DFT results

| Crystal | Case | Method | Remark | Reverse activation barrier from the separately adsorbed products [eV] |
|---|---|---|---|---|
| decomposition of surface-bound Si₂H₆ to surface-bound SiH₃SiH₂ and H on Mo(110) with 5.3 coadsorbed Cl atoms per nm² | lateral cell area: 1.12 nm² | optB88-vdW//rev-vdW-DF2 | the same calculation in rev-vdW-DF2 missed its lab check on clean surfaces' barriers; the layer rearranges into a higher form than its reference, and a lower one may exist; an adsorbate has partly split; an adsorbed state may be short-lived; the top lies below the separated reactants or products | -0.08 |
| reaction HCOOH* → HCO* + OH* on Ru(10-15) precovered with 0.6 cymene per nm² | 1.69 nm² cell, cymene: p-cymene | optB88-vdW//rev-vdW-DF2 | the same calculation in rev-vdW-DF2 missed its lab check on clean surfaces' barriers; the search may have missed a lower arrangement of the layer | 1.28 |